Q: What does rev-vdW-DF2 give for Ta/graphene (single adatom) (remark: the same calculation in r2SCAN+rVV10 missed its lab check on metal adatoms)?
A: The adsorption energy relative to the free atom (negative = bound) is -1.665 eV.